Computed values

[optB88-vdW+U] ScPt2Zn2 in #123, fixed LaPt2Zn2 cell: N(E) within ~0.2 eV of EF = 0.562 states/eV per atom
[PBEsol+DMFT] VPd7 in #139: largest paramagnetic-state d-shell local moment at long times = 0.634 μ_B, maximum equal-time d-shell moment = 1.994 μ_B, quasiparticle mass enhancement = 1.328
[GGA-PBEsol] HgZnTe2 in P3m1 (remark: doubtful: so small a gap may close between the k-points): strong optical absorption onset E_onset at 10 μm⁻¹ = 1.891 eV
[GGA-PBEsol] V2GaB in #194: compression modulus = 171 GPa
[MEAM (force field)] CoNiFe6 in #65: V/N = 11.6 Å³/atom
[HISS] NbC in P63/mmc: calculated energy band gap = 0.00 eV [expt.: NbC (NaCl type, Fm-3m): band gap = 0 eV (a metal, no gap)]
[SOGGA] Fe6CoNi3 in #99 (remark: doubtful: it includes the strain energy of another functional's geometry): heat of formation = 0.01 eV atom⁻¹
[B3PW91] SnY4S7 in #164, at p = 1.5 GPa: calculated Eg^dir = 2.508 eV
[PBEsol+DMFT] Mn2AgSnSe4 in #121: largest paramagnetic-state d-shell local moment at long times = 4.392 μ_B, maximum equal-time d-shell moment = 4.444 μ_B
[GGA-PBEsol] LaAu4In2 in #139: calculated energy band gap = 0.00 eV
[HSE] HfTiPtS6 in #8: calculated Eg^dir = 1.525 eV
[HSE] Ga4Y3N7 in #160: calculated Eg^dir = 2.335 eV
[rVV10] C10H5ClF2P2OS in #2: heat of formation = -0.24 eV atom⁻¹
[CHGNet 0.3.0 (machine-learned potential)] Y5LiIn4 in #123, at p = 2 GPa (remark: doubtful: it relaxed to a cell whose proportions differ from the given one's by over 8%): V/N = 25.5 Å³/atom
[LDA] Ti3PtSi4 in #6: N(E) within ~0.2 eV of EF = 0.630 states/eV per atom
[GGA-PBEsol] CsCoS2 in #71: N(E) within ~0.2 eV of EF = 0.683 states/eV per atom, spin polarization P close to the Fermi level = -34.66 %, largest on-site spin moment = 0.444 μ_B
[r2SCAN+rVV10] SiBr4 in #15 (remark: doubtful): hole conductivity effective mass (directional harmonic mean) = 4.671 mₑ
[HSE12] CoAg7 in Fm-3m, on the lattice of CoPd7: net magnetization = 0.25 Bohr magnetons per atom
[r2SCAN+SOC] In4AlN3P2 in #8: N(E) within ~0.2 eV of EF = 0.037 states/eV per atom
[LDA+SOC] PtRu in #166: N(E) within ~0.2 eV of EF = 1.382 states/eV per atom
[MACE-MPA-0 (machine-learned potential)] Zr2TiV6Mn3 in Immm, +1% uniaxial strain along [001]: total energy per atom referenced to zero strain = 0.888 meV per atom, uniaxial tensile stress (negative in compression) = 1.974 GPa
[r²SCAN] SnC in #160: crystal density = 6.742 g/cm^3, mean nearest-neighbour (NN) spacing = 2.186 Å, length of lattice vector a = 3.570 Å, cell length c = 70.00 Å, average nearest-neighbor distance at the 4-coordinate Sn site = 2.187 Å
[HSE] BaCuSO in Pmmm (remark: without LO-TO splitting): highest Γ-point phonon frequency = 434 cm⁻¹
[r²SCAN] PbAs2S4 in #166 (remark: doubtful: it includes the strain energy of another functional's geometry): heat of formation = -0.18 eV atom⁻¹